Task: estimate the r2SCAN+rVV10 result for MoSe2 (molybdenum diselenide) (#194) (polytype 2H).
Answer: Bader charge of Se (on the site beside 3 Mo) -0.52 e and Bader charge of Mo (on the site beside 6 Se) 1.04 e

Q: What does DFT-r2SCAN give for a Se vacancy (V_{Se}) in zinc-blende ZnSe (charge +2, atom: Se with 4 Zn at 2.37 to 2.49 Å, 4.0 Å from the defect)?
A: The Bader charge of Se (ground state) is -0.79 e and the change in the Bader charge of Se (from the perfect crystal) is 0.01 e.